Q: What does r2SCAN give for trigonal MgAl2Si2 [P-3m1, #164]?
A: The per-axis rms displacement of Mg atoms from equilibrium at 0 K is 0.069 Å, the per-axis rms displacement of Al atoms from equilibrium at 0 K is 0.055 Å and the per-axis rms displacement of Si atoms from equilibrium at 0 K is 0.053 Å.